Calculated properties

compound	symmetry	system	functional	result
Ba3 Fe2 Nb1 O9	P3̄m1	Rh substituting for Fe (Rh_Fe), 1 out of 4	mBEEF	N(E) within ~0.4 eV of EF 0.163 states/eV per atom; spin polarization around the Fermi energy -18.36 %; net spin magnetisation per cell 14.6 μ_B; largest local magnetic moment (spin contribution) 3.992 μ_B
SrAu2Ga2	P4/nmm	neutral Ga vacancy (5-fold site), 30-atom cell	PBEsol	N(E) within ~0.4 eV of EF 0.448 states/eV per atom
P1 Pd5 Zn1	P4/mmm	Cl substituting for P (Cl_P), 1 out of 4	r2SCAN	N(E) within ~0.4 eV of EF 0.370 states/eV per atom
As1 Cr1 Hf1	P31m	-	HSE06	N(E) within ~0.4 eV of EF 0.408 states/eV per atom
CsCl-type IrAl	-	Au substituting for Al (Au_Al), 1 out of 16	PBEsol	N(E) within ~0.4 eV of EF 0.209 states/eV per atom
NaCl-type HfC	-	-	r2SCAN+D3(BJ)	N(E) within ~0.4 eV of EF 0.122 states/eV per atom
Ba1 Si2	R3̄m	-	mBEEF	N(E) within ~0.4 eV of EF 0.248 states/eV per atom
CrRh2Sn	I4/mmm	In substituting for Sn, 1 in 8	rMS-RPBEl	N(E) within ~0.4 eV of EF 0.435 states/eV per atom; net spin magnetisation per cell 0.096 μ_B; largest local magnetic moment (spin contribution) 2.923 μ_B
Co5 Fe3	R3̄m	neutral Co vacancy defect (Vac_Co) (next to 8 Co), 32 atoms/cell	r2SCAN+rVV10	N(E) within ~0.4 eV of EF 0.554 states/eV per atom; spin polarization around the Fermi energy -50.05 %; net spin magnetisation per cell 69.72 μ_B; largest local magnetic moment (spin contribution) 3.064 μ_B
Al5 As1 Ga3 N7	Cm	Sn substituting for Ga (Sn_Ga) (site 1 of 3), 1 out of 6	r2SCAN-L	N(E) within ~0.4 eV of EF 0.077 states/eV per atom
Al3 Ir2 Ni1 Ti3	P6̄2m	Sn substituting for Al (Sn_Al), 1 out of 9	PBEsol	N(E) within ~0.4 eV of EF 0.467 states/eV per atom
Nb13Rh3	Amm2	neutral Nb vacancy (site 5 of 7), 32-atom cell	PBEsol	N(E) within ~0.4 eV of EF 0.895 states/eV per atom